Calculated properties

compound & space group & system & theory & remark & result \\
\hline
the gas-phase ion-pair formation e⁻ + CH3CF=CH2 → CH2=CF⁻ + CH3⁺ + e⁻ & - & parent molecule: 2-fluoropropene & PBE0-D3(BJ)//ωB97X-D3(BJ) & not checked against measurements & Eth (thermochemical, 0 K) 13.14 eV \\
methylated amorphous SiO2 with 2.8 Si-CH3/nm² and 1.4 OH/nm² (model of SiOCH) & - & acetylacetone (enol) adsorbed, 1.45 nm² cell & rev-vdW-DF2//r2SCAN+rVV10 & not checked against measurements; one patch of a glass that a learned potential made; the slab may have a lower form & molecular adsorption energy (negative if bound) -0.79 eV \\
amorphous InGaZnO4 of low density (4.75 g/cm³) & - & O atom (bonded to 2 In and 1 Ga at 1.90 to 2.07 Å), defect-free, quenched sample 8 & r2SCAN with semicore states & such values missed their lab check; a learned potential made the glass & ¹⁷O quadrupolar coupling constant C_Q 5.48 MHz \\
gaseous AlMe3(CO) & - & name: carbonyltrimethylaluminium & binary-encounter-Bethe (BEB) theory on Hartree-Fock orbitals with an ωB97M-V threshold & not checked against measurements & total electron ionization cross section at 10 eV 0.160 Å²; total electron ionization cross section at 12 eV 0.832 Å²; total electron ionization cross section at 15 eV 2.19 Å²; total electron ionization cross section at 20 eV 5.58 Å²; total electron ionization cross section at 30 eV 10.4 Å²; total electron ionization cross section at 50 eV 14.3 Å² \\
thermal (plasma-free) ALD of Mo on Mo(110), Mo(C6H6)2 + NH3 chemistry & - & doses: 10 Pa for 2 s then 100 Pa for 10 s, with 5 s purges & a mean-field microkinetic model on optB88-vdW//rev-vdW-DF2 (worse than guessing on published processes) & this model missed its lab check; the model has no sink for the precursor's carbon, so any that stays limits growth; no growth of Mo, with solid MoN favoured; that may be false, as this functional puts deposition too far uphill & net growth per cycle (GPC) of Mo at 200 °C 0.00 atoms/nm² \\
one Si dopant at a first-layer Al lattice site of the Al(111) slab & - & - & r2SCAN+rVV10 on rescaled rev-vdW-DF2 geometries & the same calculation in rev-vdW-DF2 missed its lab check on pure metals & substitutional formation energy E_form (Si supplied by solid silicon, Al removed to solid aluminum) 0.46 eV; energy of segregation from the corresponding site 4.7 Å deep to this site (negative if favorable) -0.09 eV \\
gas-phase reaction W((CH3)3CN)2(N(CH3)2)2 → W((CH3)3CN)2(CH3NCH2) + HN(CH3)2 & - & - & r2SCAN-D4//PBE0-D3(BJ) & the same calculation in ωB97M-V missed its lab check on main-group barriers; the saddle lies below the separated products & one-step enthalpy of activation, 298 K 174.4 kJ/mol \\
wurtzite ZnO with gallium substituted on 4.17% of cation sites and a compensating cation-vacancy concentration of 2.08% of cation sites & - & stress-free, one quasi-random Zn45Ga2O48 cell & DFT-r2SCAN & the same calculation in HSE06 missed its lab check & computed VBM–CBM gap (counting any defect levels) 1.15 eV \\
an O vacancy near the interface of amorphous Al2O3 on amorphous InGaZn4O7 & - & 5.2 Å into the amorphous Al2O3 from interface 1, total charge +2, reaction: H in the O vacancy + H on a nearby anion → the vacancy + H2 & HISS & one path at one site in one model; an end point may not be fully relaxed; may include a change elsewhere in the stack; the path dips below its end; the reactants have a lower arrangement; the products have a lower arrangement; not checked against measurements & energy difference between final and initial states, E_f − Ei -0.29 eV \\
amorphous HfO2 with 6.7 OH per nm² & - & inhibitor layer of acetylacetone (enol) (bound by Hacac + OH* → C5H7O2* + H2O), 1.19 nm² cell & optB88-vdW//r2SCAN+rVV10 & r2SCAN+rVV10 missed its lab check on layers' densities and losses; one patch of a glass that a learned potential made & saturation coverage, until sites run out or further molecules gain over 1.1 eV less than the first 3.3 molecules per nm² \\
Ir(C₂H₅)Cl₂(a) → IrCl₂(a) + C₂H₅(a) on the iridium (111) surface & - & - & harmonic transition-state theory on r2SCAN+rVV10//rev-vdW-DF2 & the same calculation in rev-vdW-DF2 missed its lab check on barriers; only an estimate, as no saddle converged & decadic logarithm of the forward rate coefficient in s⁻¹ at 200 °C 8.2; decadic logarithm of the forward rate coefficient in s⁻¹ at 300 °C 8.9; decadic logarithm of the forward rate coefficient in s⁻¹ at 400 °C 9.5 \\
GaN(0001) covered by 3/4 ML NH2 + 1/4 ML NH3 at Ga atop sites & - & band of the Ga-N stretch of NH3 bonded to Ga (3 modes per cell), 1.0 nm² cell & rev-vdW-DF2 & the slab has an unscreened polarization field & intensity-weighted mean harmonic frequency 460 cm^-1 \\
bare Ru(0001) & - & surface Ru atom (bonded to 9 Ru, and to S of the adsorbate; level with the adsorbate-free surface's top heavy atom; one of 2 alike) beside intact adsorbed HexSH, coverage 0.99 per nm² & RPBE ΔSCF on r2SCAN+rVV10 geometries & its lab check passed, but had no case like this; at best metastable, as a reacted form is lower & Fermi-referenced Ru 3d5/2 XPS binding energy calibrated to a single measured peak 279.76 eV; ΔBE(Ru 3d5/2) vs. the substrate peak -0.24 eV \\
gaseous BCl2(dmae) & - & name: dichloro(2-dimethylaminoethoxy)borane & ωB97X-D3(BJ) & - & θ_max(Cl–B–N) 111 degrees; minimum bond angle θ(Cl–B–O) 113 degrees; θ_max(Cl–B–O) 115 degrees; N–B–O angle 100 degrees \\
an isolated pair of neutral V and Se atoms & - & lowest electronic state found, relative to the separate atoms & scalar-relativistic ωB97M-V & not checked against measurements & interatomic potential energy U(r) at r = 1.2 Å 44.86 eV; interatomic potential energy U(r) at r = 1.3 Å 28.57 eV; interatomic potential energy U(r) at r = 1.4 Å 17.05 eV; interatomic potential energy U(r) at r = 1.5 Å 9.462 eV; interatomic potential energy U(r) at r = 1.6 Å 4.493 eV; interatomic potential energy U(r) at r = 1.8 Å -1.021 eV \\
a-ZrSiO4 & - & one He atom, at one cell's bottleneck, in a ring of 2 Zr, 3 Si and 5 O atoms, centred 1.96 Å from the nearest atom of the undisturbed glass, closest contact He to O 2.18 Å & r2SCAN+rVV10 & a learned potential made the glass & length of the jump through the saddle point 4.5 Å; greatest start-to-end displacement of an atom of the glass matrix in the activated hop 0.1 Å; single-hop migration barrier from the shallower site (coarser settings) 0.68 eV; ΔE‡ for that one hop from the deeper to the shallower site (coarser settings) 0.70 eV \\
hydroxylated monoclinic ZrO2(-111) with 4.5 bridging OH nm⁻² & - & H2O adsorbed on a full inhibitor layer of acetylacetone (enol) (bound by Hacac + OH* → C5H7O2* + H2O; 3.0 per nm²), 1.33 nm² cell & ωB97M-V//r2SCAN+rVV10 & r2SCAN+rVV10 missed its lab check on layers' densities and losses & molecular adsorption energy (negative if bound) -0.85 eV \\
NH2/NH-terminated amorphous Si3N4 (4.3 NH2/nm², 4.3 NH/nm²) & - & reaction CHO2* + H* → H2 + CO2* at a full inhibitor layer of HCOOH (bound by HCOOH + NH2* → CHO2* + NH3; 4.3 per nm²), 1.16 nm² cell & r2SCAN+rVV10 & one patch of a glass that a learned potential made; the slab has a lower form & H-H separation at the saddle point (bond formed in the reaction) 0.80 Å; dTS(C–H) of the bond cleaved in the reaction 1.87 Å; dTS(N–H) of the bond cleaved in the reaction 1.77 Å; lower bound on the saddle-point imaginary frequency 609 cm^-1; ZPVE contribution to the activation energy -0.22 eV \\
dissociation of adsorbed BH3 into adsorbed BH2 and H on W(110) & - & - & rev-vdW-DF2 & this method missed its lab check & activation barrier relative to the adsorbed reactant 0.40 eV; transition-state level on the energy profile, with the gas-phase reactant as zero -2.76 eV \\
gas-phase dissociative ionization e⁻ + MoO(OMe) → Mo(OMe) + O⁺ + 2 e⁻ & - & - & PBE0-D3(BJ)//ωB97X-D3(BJ) & not checked against measurements & Eth (thermochemical, 0 K) 20.33 eV \\
self-trapped holes (a peroxide at charge +2) in amorphous In-Ga-Zn oxide (In:Ga:Zn = 1:1:2) & - & on atoms within a few Å of an O site at the top of the valence band, originally bonded to Ga at 1.82 Å, Zn at 1.90 Å, Zn at 2.03 Å, Zn at 2.22 Å & DFT-r2SCAN & a learned potential made the glass; not checked against measurements, and a related check on crystals missed; a single hole may be bound too weakly; one site in one model; includes a lasting rearrangement of the glass; the holes would rather be in the valence band & Ec − ε(+1/+2) 1.64 eV; Ec − ε(0/+1) 1.53 eV; ε(+1/+2) − Ev -0.31 eV; ε(0/+1) − Ev -0.21 eV \\
zinc monoxide & - & As_O, charge +1, spin 1, about C1 symmetry, nucleus: O with 4 Zn at 1.94 to 2.00 Å, 3.2 Å from the atom with the most spin & PBEsol on HSE06 geometries & - & ¹⁷O isotropic hyperfine coupling constant -10.8 MHz; electron–nuclear dipolar coupling constant T for ¹⁷O (A∥ = A_iso + 2T) -6.18 MHz; oxygen-17 quadrupole coupling constant (QCC) -1.13 MHz; ∫(ρ↑ − ρ↓) dV over the atom's Voronoi cell 0.081 electrons \\
solid Ti(C9H13)(C5H5)Cl2 (C9H13 has SMILES CCCCc1ccc[cH-]1) & - & molecular crystal, space group Pna21, 4 formula units per primitive cell, hypothetical packing copied from the Zr analogue & rev-vdW-DF2 & this method missed its lab check on differences between like compounds; this functional's sublimation energies depend on the pseudopotentials & static sublimation energy without vibrational contributions 135.0 kJ/mol; estimated sublimation enthalpy ΔH_sub at 298 K (static ΔE_sub − 2RT) 130.1 kJ/mol; crystal dissociation energy into unrelaxed monomers 140.3 kJ/mol; ΔE_intra (crystal conformation → relaxed gas-phase conformation) -5.3 kJ/mol \\
gas-phase reaction TaCl4(iPr-amd) → TaCl4 + iPr-amd & - & iPr-amd: N,N'-diisopropylacetamidinato & a collision-limit estimate on ωB97M-V//PBE0-D3(BJ) & not checked against measurements & upper limit of log10 k∞ (k∞ in s⁻¹) at 200 °C -21.0; upper limit of log10 k∞ (k∞ in s⁻¹) at 300 °C -13.7; upper limit of log10 k∞ (k∞ in s⁻¹) at 400 °C -8.5 \\
WO2Cl2 + SiH4 → WH(O)(SiH3O)Cl2 (addition, gas phase) & - & - & PW6B95-D3(BJ)//ωB97X-D3(BJ) & not checked against measurements & enthalpy of activation at 298 K (singlet pathway, from separated reactants) 56.9 kJ/mol \\
gas-phase reaction cyclo[CH(SiH3)CHCHCHCH] → cyclo[C(SiH2)CHCHCHCH] + H2 & - & - & rev-vdW-DF2//PBE0-D3(BJ) & the same calculation in ωB97M-V missed its lab check on main-group barriers & one-step enthalpy of activation, 298 K 272.7 kJ/mol \\
the aqueous cleavage of the Si-Si bond of Si(SiH3)2(OH)-SiH3 (a cluster model of silicon) by HF2⁻ & - & 6 further explicit waters, etchant at 1 mol/L, an alternative to the lowest path found, associative path & ωB97M-V/SMD//B3LYP-D4 & this method missed its lab check & Δ‡G at 25 °C (greatest increase from the reactants or any preceding local minimum) 86.9 kJ/mol \\
oxygen vacancy near the a-Al2O3/a-InGaZnO4 interface & - & 0.6 Å into the amorphous Al2O3 from interface 1, total charge +1, reaction: H in the O vacancy → the vacancy + H on a nearby anion & r2SCAN + harmonic transition-state theory & one path at one site in one model; may include a change elsewhere in the stack; only H's modes are counted; no tunnelling; not checked against measurements & deuterium kinetic isotope effect (kH/kD) on the forward rate constant at 125 °C 2.0; deuterium kinetic isotope effect (kH/kD) on the forward rate constant at 400 °C 1.6 \\
ruthenium monoaluminide & Pm-3m & S_i, under 1 bar each of H2S and H2, if no compound forms & RPBE on rescaled r2SCAN geometries & not checked against measurements & log10 of the sulfur solubility (atoms per host atom) at 100 °C -44.9; log10 of the sulfur solubility (atoms per host atom) at 400 °C -26.2; log10 of the sulfur solubility (atoms per host atom) at 800 °C -17.4 \\
the gas-phase dissociative electron attachment e⁻ + Si(CH2Ph)(OMe)3 → Si(OMe)3⁻ + CH2Ph & - & - & PBE0-D3(BJ)//ωB97X-D3(BJ) & not checked against measurements & Eth (thermochemical, 0 K) 2.16 eV \\
Mo–H bond cleavage on electron attachment to gas-phase MoH giving H⁻ and neutral Mo & - & - & PBE0-D3(BJ)//ωB97X-D3(BJ) & not checked against measurements & Eth (thermochemical, 0 K) 1.67 eV \\
gaseous AuCl(PH3) & - & name: chloro(phosphine)gold & B2GP-PLYP-D3(BJ)//ωB97X-D3(BJ) & not checked against measurements & vertical ionization potential 9.59 eV; adiabatic IP 9.50 eV; vertical EA 0.26 eV \\